{"compound": "tetragonal Al₂NP", "space_group": "P-4m2, no. 115", "method": "DFT-PBEsol", "minimum optical phonon frequency ω_min at the Γ point (imaginary modes negative) [1/cm]": 210.1}
{"compound": "SiO2", "space_group": "Pna21", "system": "+1.6% uniaxial strain along [001]", "method": "BKS (force field)", "remark": "doubtful: this method may have relaxed the cell to another structure than the given one", "minimum optical phonon frequency ω_min at the Γ point (imaginary modes negative) [1/cm]": -35.52}